## SiCl2OH on CsCl-type RuSi(110) terminated by both Ru and Si
rev-vdW-DF2 results
shortest bond from adsorbate Si to surface Ru: 2.35 Å
shortest bond from adsorbate Cl to surface Ru: 2.56 Å
O-H bond length within the adsorbate: 0.97 Å
O-Si bond length within the adsorbate: 1.65 Å
longest Si-Cl bond length within the adsorbate: 2.25 Å

## SiH2OH* on Ru(10-11)
rev-vdW-DF2 results
remark: some starts fell apart, so it may be short-lived
shortest bond from adsorbate Si to surface Ru: 2.35 Å
shortest bond from adsorbate H to surface Ru: 1.69 Å
O-H bond length within the adsorbate: 0.97 Å
O-Si bond length within the adsorbate: 1.64 Å
longest Si-H bond length within the adsorbate: 1.86 Å